DFT results

- α-Ga2O3 in R-3c: PBE+D4 (remark: doubtful: it includes the strain energy of another functional's geometry) energy relative to the C2/m phase 8.93 meV atom⁻¹